DFT results

Formula & Symmetry & Theory & N(E) within ~0.4 eV of E_F [states/eV per atom] \\
\hline
Y4SiGe3 & Cm & revTPSS & 0.510 \\